trigonal AgNi2Se3 in P-3m1, #164 / r2SCAN / ε2 at 3 eV excluding the intraband (Drude) term: 8.9 / ε2 at 5 eV excluding the intraband (Drude) term: 5.6
monoclinic Ir2Ge5 in C2/c, #15 / r2SCAN / ε2 at 0.5 eV excluding the intraband (Drude) term: 68 / ε2 at 0.75 eV excluding the intraband (Drude) term: 35 / ε2 at 1 eV excluding the intraband (Drude) term: 22 / ε2 at 1.25 eV excluding the intraband (Drude) term: 16 / ε2 at 1.5 eV excluding the intraband (Drude) term: 16 / ε2 at 2 eV excluding the intraband (Drude) term: 15
hexagonal La3CuIn3Ge2 in P-62m, #189 / r2SCAN / ε2 at 3 eV excluding the intraband (Drude) term: 16 / ε2 at 5 eV excluding the intraband (Drude) term: 6.5
tetragonal Sr2Rh4AgSb3 in P-4m2, #115 / r2SCAN / ε2 at 3 eV excluding the intraband (Drude) term: 8.8 / ε2 at 5 eV excluding the intraband (Drude) term: 5.3
tetragonal ordered Zr0.8Ti0.2Rh in P4/mmm, #123 / r2SCAN / ε2 at 0.5 eV excluding the intraband (Drude) term: 76 / ε2 at 0.75 eV excluding the intraband (Drude) term: 37 / ε2 at 1 eV excluding the intraband (Drude) term: 26 / ε2 at 1.25 eV excluding the intraband (Drude) term: 23 / ε2 at 1.5 eV excluding the intraband (Drude) term: 18 / ε2 at 2 eV excluding the intraband (Drude) term: 14
orthorhombic Mg2CuZn2 in Pmmn, #59 / r2SCAN / ε2 at 3 eV excluding the intraband (Drude) term: 9.6 / ε2 at 5 eV excluding the intraband (Drude) term: 2.5
monoclinic Ba2Pd6SnGe in C2/m, #12 / r2SCAN / ε2 at 3 eV excluding the intraband (Drude) term: 9.3 / ε2 at 5 eV excluding the intraband (Drude) term: 4.4
orthorhombic CaCu3Al2 in Cmmm, #65 / r2SCAN / ε2 at 3 eV excluding the intraband (Drude) term: 9.6 / ε2 at 5 eV excluding the intraband (Drude) term: 6.1